CaOF (space group C2/m, no. 12) by GGA-PBEsol -> elastic-constant Debye temperature TD 520.8 K
AgHfPO5 (space group C2/c) by r2SCAN meta-GGA -> elastic-constant Debye temperature TD 337.3 K
intermetallic Zr8Fe3Ni (space group P422, no. 89) by EAM (force field) (remark: doubtful: it relaxed to a cell whose proportions differ from the given one's by over 8%) -> elastic-constant Debye temperature TD 291.4 K
intermetallic ZrPtZn2 (space group Cmcm, no. 63) by GGA-PBEsol -> elastic-constant Debye temperature TD 302.9 K
CdZn4SSe4 (space group I-4m2, no. 119) by GGA-PBEsol -> elastic-constant Debye temperature TD 260.8 K
cesium rubidium selenide (CsRbSe) (space group P4/nmm, no. 129) by GGA-PBEsol -> elastic-constant Debye temperature TD 117.2 K
In4PAsSb2 (space group Cm, no. 8) by MACE-MPA-0 (machine-learned potential) -> elastic-constant Debye temperature TD 196.2 K
vanadium tantalum molybdenum silicide (V2TaMoSi4) (space group Pmm2, no. 25) by GGA-PBEsol -> elastic-constant Debye temperature TD 381.9 K
TlSbTeO6 (space group P312) by GGA-PBEsol -> elastic-constant Debye temperature TD 264.7 K
calcium platinum tungsten oxide (CaPtWO6) (space group P312, no. 149) by GGA-PBEsol -> elastic-constant Debye temperature TD 344.6 K
Ga2Al3O8 (space group C2/m) by HSE06 hybrid DFT -> elastic-constant Debye temperature TD 672.9 K
sodium beryllium phosphide (NaBeP) (space group P4/nmm, no. 129) by GGA-PBEsol -> elastic-constant Debye temperature TD 545.7 K